Simulation summary

When AgF<sub>6</sub>Rb<sub>2</sub> (space group C2/m, monoclinic) is calculated with r²SCAN, the hole effective mass along b is 18 m_e.
We ran r2SCAN+rVV10 on Fr4CdAs2 (space group R-3m) and found that its hole effective mass m<sub>h</sub>* in the (001) plane is 1.1 m_e and its m<sub>h</sub>* along c is 1.2 m_e.
We ran r2SCAN+U+rVV10 on Br<sub>6</sub>MnSnTl (space group P312, trigonal) and found that its hole effective mass m<sub>h</sub>* in the (001) plane is 8.9 m_e and its m<sub>h</sub>* along c is 13 m_e.
When Cs<sub>3</sub>F<sub>5</sub>Mg (space group I4/mcm, tetragonal) is calculated with r²SCAN, the hole effective mass m<sub>h</sub>* in the (001) plane is 1.9 m_e.
We ran r2SCAN+U on NiRhF6 (space group P312) and found that its hole effective mass m<sub>h</sub>* in the (001) plane is 9.7 m_e and its m<sub>h</sub>* along c is 4.8 m_e.
When ClCrO<sub>4</sub>Sr<sub>2</sub> (space group Pbcm, orthorhombic) is calculated with r2SCAN+U, the hole effective mass along b is 18 m_e, the m<sub>h</sub>* along c is 22 m_e and the hole effective mass along the a axis is 23 m_e.
We ran r²SCAN on NaO<sub>4</sub>PRa (space group P3m1, trigonal) and found that its hole effective mass m<sub>h</sub>* in the (001) plane is 2.4 m_e and its m<sub>h</sub>* along c is 29 m_e.
When TeS2 (space group Pbcn) is calculated with r2SCAN+rVV10, the m<sub>h</sub>* along c is 0.49 m_e, the hole effective mass along the a axis is 0.78 m_e and the hole effective mass along b is 1.3 m_e.
When CaNiO<sub>10</sub>Si<sub>4</sub> (space group P2, monoclinic) is calculated with r2SCAN+U, the m<sub>h</sub>* (5° from a) is 7.8 m_e and the hole effective mass at 5° from the c* axis is 9.6 m_e.
We ran r²SCAN on CuGaMg<sub>2</sub>Se<sub>4</sub> (space group I-42m, tetragonal) and found that its hole effective mass m<sub>h</sub>* in the (001) plane is 1.8 m_e and its m<sub>h</sub>* along c is 1.7 m_e.
We ran r²SCAN on F<sub>4</sub>RbTl (space group Pbcm, orthorhombic) and found that its m<sub>h</sub>* along c is 2.0 m_e, its hole effective mass along b is 4.3 m_e and its hole effective mass along the a axis is 8.2 m_e.
When CrGeNbO<sub>6</sub> (space group P4<sub>2</sub>nm, tetragonal) is calculated with r2SCAN+U, the hole effective mass m<sub>h</sub>* in the (001) plane is 2.3 m_e.
When BaCuScTe2S (space group Cmcm) is calculated with r2SCAN+rVV10, the hole effective mass along the a axis is 0.24 m_e, the hole effective mass along b is 0.75 m_e and the m<sub>h</sub>* along c is 1.5 m_e.
We ran r2SCAN+rVV10 on Rb<sub>2</sub>S<sub>6</sub>Tm<sub>2</sub>Zr (space group C2/m, monoclinic) and found that its hole effective mass along b is 0.54 m_e, its hole effective mass along the a axis is 0.55 m_e and its effective mass of holes along c* is 22 m_e.
We ran r²SCAN on AgS<sub>2</sub>Sm (space group P4<sub>3</sub>2<sub>1</sub>2, tetragonal) and found that its hole effective mass m<sub>h</sub>* in the (001) plane is 1.4 m_e and its m<sub>h</sub>* along c is 1.9 m_e.
We ran r2SCAN+rVV10 on C<sub>7</sub>H<sub>17</sub>NaO<sub>10</sub> (space group P2<sub>1</sub>, monoclinic) and found that its hole effective mass along a direction 20° from [101] is 20 m_e, its hole effective mass along b is 35 m_e and its hole effective mass along a direction 10° from [10−1] is 48 m_e.
We ran r2SCAN+rVV10 on Nb3SeI3Cl4 (space group P3m1) and found that its hole effective mass m<sub>h</sub>* in the (001) plane is 7.0 m_e and its m<sub>h</sub>* along c is 13 m_e.
We ran r2SCAN+rVV10 on CsPS<sub>5</sub>V (space group P-1, triclinic) and found that its hole effective mass along the a axis is 1.1 m_e and its hole effective mass at 5° from the normal to the ac plane is 13 m_e.
We ran r2SCAN+rVV10 on MgCdTe2 (space group Cm) and found that its hole effective mass along b is 0.57 m_e, its hole effective mass at 17° from the c* axis is 0.83 m_e and its m<sub>h</sub>* (17° from a) is 1.1 m_e.
When ordered Rb<sub>0.5</sub>K<sub>0.5</sub>Au<sub>2</sub>As (space group I-4, tetragonal) is calculated with r2SCAN+rVV10, the hole effective mass m<sub>h</sub>* in the (001) plane is 0.22 m_e and the m<sub>h</sub>* along c is 1.1 m_e.
We ran r²SCAN on Nd<sub>4</sub>O<sub>7</sub>Pd (space group P-1, triclinic) and found that its hole effective mass along a direction 5° from [011] is 8.4 m_e, its hole effective mass at 17° from the normal to the bc plane is 13 m_e and its hole effective mass along a direction 17° from [01−1] is 18 m_e.
When C<sub>10</sub>H<sub>7</sub>ClN<sub>2</sub>O<sub>2</sub> (space group P2<sub>1</sub>, monoclinic) is calculated with r2SCAN+rVV10, the hole effective mass along b is 3.0 m_e and the hole mass 2° off the c-axis is 23 m_e.
When AlBrS (space group C2/m, monoclinic) is calculated with r2SCAN+rVV10, the hole effective mass along b is 0.56 m_e, the hole effective mass at 5° from the c* axis is 22 m_e and the m<sub>h</sub>* (5° from a) is 39 m_e.
We ran r2SCAN+rVV10 on Cs2LiPaSe4 (space group P2/m) and found that its hole mass 17° off the c-axis is 0.91 m_e, its hole effective mass at 17° from the normal to the bc plane is 1.5 m_e and its hole effective mass along b is 2.5 m_e.
When BaO<sub>6</sub>PoSn (space group P312, trigonal) is calculated with r²SCAN, the hole effective mass m<sub>h</sub>* in the (001) plane is 6.4 m_e and the m<sub>h</sub>* along c is 3.6 m_e.
We ran r²SCAN on CsF<sub>3</sub>MoO<sub>2</sub> (space group Imma, orthorhombic) and found that its hole effective mass along the a axis is 1.9 m_e and its m<sub>h</sub>* along c is 28 m_e.
When C<sub>34</sub>H<sub>24</sub>N<sub>6</sub>O<sub>10</sub>Zn<sub>2</sub> (space group P-1, triclinic) is calculated with r2SCAN+rVV10, the m<sub>h</sub>* (11° from a) is 30 m_e.
When CeCoH<sub>8</sub>Li<sub>2</sub> (space group P-3m1, trigonal) is calculated with r²SCAN, the m<sub>h</sub>* along c is 17 m_e.
When AgCl<sub>8</sub>Cu<sub>2</sub>Pu (space group P-1, triclinic) is calculated with r2SCAN+rVV10, the hole effective mass at 11° from the normal to the bc plane is 4.5 m_e, the hole effective mass at 9° from the normal to the ac plane is 8.1 m_e and the hole mass 9° off the c-axis is 11 m_e.
We ran r2SCAN+U on BFMn<sub>2</sub>O<sub>3</sub> (space group Pnma, orthorhombic) and found that its hole effective mass along the a axis is 1.3 m_e and its hole effective mass along b is 3.0 m_e.
When Cl<sub>7</sub>Cs<sub>2</sub>InMg<sub>2</sub> (space group I4/mmm, tetragonal) is calculated with r2SCAN+rVV10, the hole effective mass m<sub>h</sub>* in the (001) plane is 1.3 m_e.
We ran r2SCAN+U on FeLi<sub>4</sub>O<sub>6</sub>Sn (space group C2, monoclinic) and found that its hole effective mass along b is 1.5 m_e and its hole effective mass at 13° from the c* axis is 2.0 m_e.